{"compound": "aqueous cleavage of the In-O bond of In(OH)2(H2O)-OZn(OH)(H2O)2 (a cluster model of an oxide of In, Ga, Zn or Sn, such as IGZO or ITO) by H2O2 (keeping its O-O bond)", "system": "microsolvated by 3 extra waters, 1 mol/L etchant, metal binds the entering ligand first", "method": "ωB97M-V/C-PCM//B3LYP-D4", "remark": "this method missed its lab check; the metal has fewer neighbors than in many solids, so may react far more easily than its film; the metal may hold too few waters; ωB97M-V's barriers on metals are below measured ones; forms with a further bridge, which can be much lower, were left out", "largest free energy barrier at 25 °C measured from the reactants or any preceding minimum [kJ/mol]": 27.7, "per-bond log10 TST rate (rate in s⁻¹) for 1 M etchant at T = 25 °C": 7.9}
{"compound": "ordered In0.25Al0.75P", "space_group": "P-43m", "system": "N_i defect, ordered alloy", "method": "DD-RSH-CAM", "remark": "a lower state may be missing; a charge may not be stable; this method missed its lab check", "(+2/+1) double donor level above the valence band [eV]": 0.08, "(+2/+1) double donor level below the conduction band [eV]": 2.47}
{"compound": "alpha-niobium dioxide", "space_group": "I41/a", "system": "F_O defect, 16f site, 3-fold Nb coordination, ⟨d⟩ = 2.08 Å", "method": "DD-RSH-CAM", "remark": "a lower state may be missing; a less sure level; may be too shallow; this method missed its lab check on levels", "zero-phonon energy for hole capture at a centre of charge 0 [eV]": 1.13, "d_FC (hole capture, initial charge state 0) [eV]": 0.53, "mean phonon energy E_ph for capture of a hole by the 0 charge state [meV]": 76, "lower-bound Huang-Rhys factor for capture of a hole by the defect with charge 0": 7.0, "classical NMP hole-capture barrier (initial charge state 0) [eV]": 0.17, "peak emission energy E_em for hole capture at charge 0 (if radiative) [eV]": 0.61}
{"compound": "an N vacancy near the interface of pseudomorphic Al0.25Ga0.75N on GaN(0001)", "system": "0.9 Å into the GaN from interface 2, the N face, (000-1), of GaN against Al0.25Ga0.75N, total charge +2, reaction: H in the N vacancy → the vacancy + H on a nearby anion", "method": "r2SCAN + harmonic transition-state theory", "remark": "one path at one site in one model; only H's modes are counted; no tunnelling; not checked against measurements", "forward H/D kinetic isotope effect at 125 °C": 1.1, "forward H/D kinetic isotope effect at 400 °C": 1.3, "hydrogen/deuterium rate ratio of the back reaction at 125 °C": 3.9, "hydrogen/deuterium rate ratio of the back reaction at 400 °C": 2.3}
{"compound": "initially bare Ir(100), after adsorbing 27.2 F per nm²", "system": "1.18 nm² cell", "method": "r2SCAN+rVV10", "remark": "a rebuilt layer, which a real surface needn't reach", "mean Bader charge before modification of surface Ir bonded to 1 F of the added atoms [e]": 0.04, "mean net atomic charge (Bader) after modification, surface Ir with 1 added F neighbors [e]": 0.32, "d_bb(Ir–Ir), mean over intact back bonds, before modification, surface Ir bonded to 1 added F [Å]": 2.696, "average length of the unbroken Ir–Ir back bonds after surface modification, for surface Ir atoms with 1 added F attached [Å]": 2.697}
{"compound": "diamond-cubic germanium", "space_group": "Fd-3m", "system": "Mn_i defect, at the measured lattice, charge +2, spin 5/2, about Td symmetry, nucleus: Mn with 10 Ge at 2.57 to 2.88 Å, part of the defect and with the most spin", "method": "r2SCAN on HSE06 geometries", "remark": "transition-metal guests' couplings missed their lab check; the orbital term is left out, and may be large", "isotropic ⁵⁵Mn HFC a_iso [MHz]": -41.2, "axial hyperfine constant b(⁵⁵Mn) (A∥ = A_iso + 2b) [MHz]": 0.00}
{"compound": "Si dangling bond (backed by two N and one O) with an added CH3 near the Si4O5N2/Si(001) interface", "system": "1.9 Å into the a-Si4O5N2 from interface 1", "method": "HISS", "remark": "one site in one model; shallow levels aren't counted; a lower structure may be missing", "Fermi-level-independent charge state within the band gap of Si [e]": 0.00}
{"compound": "Al3Ir", "space_group": "P63/mmc", "system": "freestanding 0.56-nm-diameter nanowire oriented along the [10-10] direction, 12 atoms per unit cell, composition Al9Ir3", "method": "r2SCAN", "remark": "this method missed its lab check on elements' work functions; partly reconstructed from the ideal cut; counted from a Fermi level inside its gap", "work function [eV]": 4.21}
{"compound": "hafnon (hafnium orthosilicate)", "system": "Ti_Hf-Si_Hf, most stable geometry for each charge state", "method": "DD-r2SCAN", "remark": "the supercell may bias an open shell's anisotropy; not checked against measurements", "minimum eigenvalue of the elastic dipole tensor P(q = +1), electron chemical potential at the VBM (positive for a defect that expands the host) [eV]": -34.1, "intermediate principal double-force moment of the defect (elastic dipole, positive = expansive), charge +1, Fermi level at the top of the valence band [eV]": -27.2, "most positive principal value of the elastic dipole tensor for charge state +1, Fermi level pinned at the VBM (positive for an expansive defect) [eV]": -11.7}
{"compound": "h-boron nitride", "space_group": "P63/mmc", "system": "Si_B-O_N, at the measured lattice, charge -1, spin 1/2, about C1 symmetry, nucleus: B with 3 N at 1.43 to 1.47 Å, 2.87 Å from the atom with the most spin", "method": "r2SCAN on HSE06 geometries", "remark": "this charge is never the stable one", "¹¹B quadrupolar coupling constant C_Q [MHz]": 3.66, "atomic spin population (Voronoi partitioning) [electrons]": 0.006}
{"compound": "gaseous TaH5", "system": "name: tantalum pentahydride", "method": "binary-encounter-Bethe (BEB) theory on G0W0 levels//ωB97X-D3(BJ)", "remark": "not checked against measurements", "maximum total electron-impact ionization cross section [Å²]": 7.82, "E(σ_max) for electron-impact ionization [eV]": 62}
{"compound": "Si36O75H6 model of amorphous SiO2 with a 1:6 OH-to-Si ratio", "system": "reaction Si-OH + CH3OH → Si-OCH3 + H2O of one molecule with one Si-OH bond, at a representative 1.61 Å Si–O bond, with the attacked Si coordinated by 4 O, and the leaving O by 1 H and 1 Si at 123° to that bond", "method": "transition-state theory on r2SCAN+rVV10", "remark": "not checked against measurements; the glass is a bond-switching model; other bonds change too; may be several orders of magnitude too high; no tunnelling or back reaction", "log10 per-bond rate (s⁻¹, equilibrated with 1 bar of gas, 25 °C)": -14.6}